Calculated properties

Crystal; Symmetry; Method; Result
Ag1 Pt1; #123; PBEsol; volume per atom 15.7 A^3/atom
Cr3 La2 Si1; #194; PBEsol; heat of formation 0.18 eV/atom
Ag1 Hf1 La1 N1; #63; r2SCAN; volume per atom 19.2 A^3/atom
Ni1 Sn4; #152; r2SCAN+rVV10; electronic density of states near the Fermi level (within about 0.4 eV) 0.417 states/eV per atom